DFT results

r2SCAN+rVV10 predicts that diffusion of the interstitial N along the coincidence interface of tetragonal MoSi2(110) with two sheets of graphene (matched at 4:13 surface cells, rotated by 13.9°, graphene strained by 2.1% and 1.8%) (remark: the same calculation in r2SCAN missed its lab check; an idealized interface) has a defect segregation energy, E_seg, from the MoSi2 bulk to the boundary (negative for attraction) of -4.47 eV. PBEsol predicts that diffusion of the pair of substitutional Cl and a vacancy on Si sites along the (103)[010] symmetric tilt grain boundary in C11b MoSi2 (remark: not checked against measurements) has a defect segregation energy, E_seg, from the MoSi2 bulk to the boundary (negative for attraction) of -1.49 eV.